First-principles data

Ag₅Co (P4/mmm) / EAM (force field) / Hill shear modulus 37.26 GPa / polycrystalline Young's modulus (Hill) 100.7 GPa / elastic tensor component C11 181.5 GPa / elastic tensor component C12 65.37 GPa / elastic tensor component C13 98.02 GPa / elastic tensor component C33 130.1 GPa
Pb₂RbCsI₆ (Pmn2₁) / DFT (PBEsol) / ρ 5.408 g/cm3 / ⟨d_NN⟩ 3.285 Å / a-axis length 4.744 Å / lattice constant b 10.34 Å / length of lattice vector c 17.45 Å / mean first-shell distance ⟨R⟩ for the I site 3.219 Å
Ba₃As₂Sb (P6̄2m) / HSE06 hybrid DFT / calculated E_g 0.8 eV
Si₅Ge₃ (P1) / GFN1-xTB (tight binding) (remark: without LO-TO splitting) / highest-frequency Γ mode without LO–TO splitting 383 cm^-1
Hg2Cd4SeTe5 (P3m1) / r2SCANh / calculated minimum direct band gap 0.813 eV
PdMoTi₂ (P4/mmm) / N12 / atomic volume 15 Å³ per atom
NiZrSi (P6₃mc) / DFT (PBEsol) / elastic tensor component C33 237.6 GPa / elastic tensor component C44 119.3 GPa / Drude ħω_p (rms average over x, y and z) 1.953 eV / bare in-plane plasma frequency ω_p,ab 2.145 eV / bare c-axis plasma frequency ω_p,c 1.494 eV / ρ × λ (directional average) 41.72 10⁻¹⁶ Ω m²
Ga₃Ir₃TiHf₂Mg₃ (Imm2) / DFT (PBEsol) (remark: doubtful) / directionally averaged hole effective mass (harmonic mean) 0.603 mₑ